With PET-OMat-S (machine-learned potential), we obtain for rhombohedral La2PtTe [R-3m] a formation energy from the elements of -1.36 eV/atom.
With r2SCAN+D3(BJ), we obtain for trigonal BiBr6CsPb [P312] (remark: doubtful: it includes the strain energy of another functional's geometry) a formation energy from the elements of -1.37 eV/atom.
Calculations on monoclinic H2OSSe2Y2 [Pm] with DFT-PBEsol yield a formation energy from the elements of -1.58 eV/atom.
Calculations on rhombohedral B5N2P2Sb [R3m] with DFT-PBEsol yield a formation energy from the elements of 0.11 eV/atom.
With DFT (r2SCAN), we obtain for tetragonal PdTa [P4/mmm] a formation energy from the elements of -0.28 eV/atom.
Calculations on rhombohedral Au4Mo [R-3m] with RPA@r2SCAN yield a formation energy from the elements of 0.13 eV/atom.
With DFT (r2SCAN), we obtain for SrCaPI [R3m] a formation energy from the elements of -1.71 eV/atom.
Calculations on trigonal S5SeZn6 [P31m] with DFT (r2SCAN) yield a formation energy from the elements of -0.97 eV/atom.
Calculations on BeZn4Se5 [I-4] with PET-OMat-S+D3(BJ) (machine-learned potential) yield a formation energy from the elements of -0.68 eV/atom.
Calculations on orthorhombic As2Ga3InSb2 [Pmm2] with PBEsol+D3(BJ) (remark: doubtful: it includes the strain energy of another functional's geometry) yield a formation energy from the elements of -0.11 eV/atom.
Calculations on rhombohedral ordered Rb2Se0.5Te0.5 [R-3m] with DFT-PBEsol yield a formation energy from the elements of -1.02 eV/atom.
With r2SCAN+SOC, we obtain for monoclinic ordered Mo0.5W1.5Ta [P2/m] a formation energy from the elements of -0.08 eV/atom.